CaMgFe2O5 in Cmcm, #63 by r²SCAN+U -> largest atomic moment 3.89 μB, magnetisation 0.00 T, lead of parallel spins over the best other order -59 meV per magnetic atom
FeTe in P2/c, #13 by DFT (r2SCAN) -> largest atomic moment 3.18 μB, magnetisation 0.00 T, size of the spin polarisation at Fermi level 0.00 %, lead of parallel spins over the best other order -115.6 meV per magnetic atom; vs measured: FeTe (P4/nmm): ordered moment = 2 μB (for Fe, approximate value, slight excess Fe, neutron diffraction)
MnO in P6_3/mmc, #194 by r²SCAN+U -> largest atomic moment 4.24 μB, magnetisation 0.00 T, lead of parallel spins over the best other order -89.2 meV per magnetic atom; vs measured: MnO (Fm-3m): ordered moment = 4.79 μB (for Mn)
MoMn3AlAs4 in Cmc2_1, #36 by r²SCAN+rVV10 (remark: the magnetic order is undecided) -> largest atomic moment 3.81 μB, magnetisation 0.00 T, size of the spin polarisation at Fermi level 0.00 %, lead of parallel spins over the best other order -1 meV per magnetic atom
FeNi2Au in Immm, #71 by DFT (r2SCAN) (remark: the magnetic order is undecided) -> largest atomic moment 3.19 μB, magnetisation 1.02 T, size of the spin polarisation at Fermi level 46 %, lead of parallel spins over the best other order 0.0 meV per magnetic atom
LiMgGeOsO6 in Pnn2 by DFT (r2SCAN) -> largest atomic moment 1.31 μB, magnetisation 0.00 T, lead of parallel spins over the best other order -57 meV per magnetic atom
Mg3Fe3SnGe2 in Pmmn, #59 by DFT (r2SCAN) (remark: the magnetic order is undecided) -> largest atomic moment 2.76 μB, magnetisation 0.58 T, size of the spin polarisation at Fermi level 18 %, lead of parallel spins over the best other order 3 meV per magnetic atom
MgNpTiO6 in P-1, #2 by DFT (r2SCAN) -> largest atomic moment 0.94 μB, magnetisation 0.00 T, lead of parallel spins over the best other order -5.8 meV per magnetic atom
Sr2NbMoO6 in P2_1/c, #14 by hybrid DFT (HSE06) -> largest atomic moment 1.52 μB, magnetisation 0.00 T, lead of parallel spins over the best other order -91 meV per magnetic atom
Fe2AlO4 spinel in Fd-3m by r²SCAN+U -> largest atomic moment 3.77 μB, magnetisation 0.00 T, lead of parallel spins over the best other order -4 meV per magnetic atom
Sr3LaMo3O12 in P-1, #2 by hybrid DFT (HSE06) -> largest atomic moment 1.42 μB, magnetisation 0.00 T, lead of parallel spins over the best other order -52 meV per magnetic atom
VWN3 in P21212 by DFT (r2SCAN) (remark: the magnetic order is undecided) -> largest atomic moment 0.38 μB, magnetisation 0.16 T, size of the spin polarisation at Fermi level 43 %, lead of parallel spins over the best other order 3.1 meV per magnetic atom
La2Th2Pu in R-3m, #166 by DFT (r2SCAN) -> largest atomic moment 5.92 μB, magnetisation 0.47 T, size of the spin polarisation at Fermi level 28 %, lead of parallel spins over the best other order 45 meV per magnetic atom
Mn4N3 in R-3m, #166 by DFT (r2SCAN) -> largest atomic moment 3.53 μB, magnetisation 0.00 T, size of the spin polarisation at Fermi level 0.00 %, lead of parallel spins over the best other order -553 meV per magnetic atom
Ti8Co2CuC8 in Cmme, #67 by DFT (r2SCAN) -> largest atomic moment 1.66 μB, magnetisation 0.00 T, size of the spin polarisation at Fermi level 0.00 %, lead of parallel spins over the best other order -4 meV per magnetic atom
Sr3Nb2As4 in C2/c, #15 by DFT (r2SCAN) -> largest atomic moment 0.48 μB, magnetisation 0.09 T, size of the spin polarisation at Fermi level 43 %, lead of parallel spins over the best other order 4 meV per magnetic atom
Sc4Si in Pbcm, #57 by DFT (r2SCAN) -> largest atomic moment 0.52 μB, magnetisation 0.21 T, size of the spin polarisation at Fermi level 66 %
NiSnO3 in R3c by r²SCAN+U -> largest atomic moment 1.68 μB, magnetisation 0.00 T, lead of parallel spins over the best other order -17 meV per magnetic atom
BaScF in I4/mmm, #139 by DFT (r2SCAN) (remark: the magnetic order is undecided) -> largest atomic moment 0.62 μB, magnetisation 0.13 T, size of the spin polarisation at Fermi level 67 %, lead of parallel spins over the best other order 0.0 meV per magnetic atom
NiAs-type VTe by r²SCAN+rVV10 -> largest atomic moment 2.52 μB, magnetisation 0.00 T, lead of parallel spins over the best other order -159 meV per magnetic atom
Na2NiSc2O5 in R3m, #160 by DFT (r2SCAN) (remark: the magnetic order is undecided) -> largest atomic moment 1.60 μB, magnetisation 0.21 T
Fe2In3GaO9 in Cmcm, #63 by r²SCAN+U+rVV10 -> largest atomic moment 3.86 μB, magnetisation 0.00 T, lead of parallel spins over the best other order -145 meV per magnetic atom
Co4Ni in R-3m, #166 by DFT (r2SCAN) -> largest atomic moment 1.93 μB, magnetisation 1.73 T, size of the spin polarisation at Fermi level 47 %, lead of parallel spins over the best other order 60 meV per magnetic atom; vs measured: Ni0.2Co0.8 (alloy, hcp, P63/mmc): saturation magnetisation = 1.635 T
Pr3Ru2O8 in P4/mmm by DFT (r2SCAN) (remark: 4f moments left out) -> largest atomic moment 1.39 μB, magnetisation 0.00 T, lead of parallel spins over the best other order -212 meV per magnetic atom
KSr5Ru3Ta2O18 in R3, #146 by DFT (r2SCAN) -> largest atomic moment 1.40 μB, magnetisation 0.00 T, size of the spin polarisation at Fermi level 0.00 %, lead of parallel spins over the best other order -26.5 meV per magnetic atom
Cr3GaC in Cmcm, #63 by DFT (r2SCAN) -> largest atomic moment 2.16 μB, magnetisation 0.00 T, size of the spin polarisation at Fermi level 0.00 %
Ag6SnF12 in R-3, #148 by DFT (r2SCAN) (remark: the magnetic order is undecided) -> largest atomic moment 0.22 μB, magnetisation 0.08 T, size of the spin polarisation at Fermi level 100 %, lead of parallel spins over the best other order 4 meV per magnetic atom
SrFeAsO in P2_1/m, #11 by DFT (r2SCAN) -> largest atomic moment 3.30 μB, magnetisation 0.00 T, size of the spin polarisation at Fermi level 0.00 %, lead of parallel spins over the best other order -169 meV per magnetic atom
TaMoCrC in P4mm, #99 by DFT (r2SCAN) -> largest atomic moment 2.91 μB, magnetisation 0.00 T, size of the spin polarisation at Fermi level 0.00 %, lead of parallel spins over the best other order -328 meV per magnetic atom
FeAlVO5 in C2/c, #15 by r²SCAN+U -> largest atomic moment 3.96 μB, magnetisation 0.50 T, lead of parallel spins over the best other order -37 meV per magnetic atom
FeScRuO5 in Cmc2_1, #36 by r²SCAN+U -> largest atomic moment 3.87 μB, magnetisation 0.00 T, lead of parallel spins over the best other order -73 meV per magnetic atom
Ru2SiO7 in P21 by r²SCAN+rVV10 -> largest atomic moment 1.07 μB, magnetisation 0.00 T